Si2 Zr1 (space group Cmcm), C hopping between interstitial positions, highest saddle for diffusion along [001], C coordinated by 2 Si and 1 Zr, host Si off lattice sites by r2SCAN -> shortest carbon-silicon distance 1.76 Å, shortest carbon-zirconium distance 2.08 Å, distance from C to the nearest ideal Si lattice site (vacant) 1.12 Å, C hop length 1.13 Å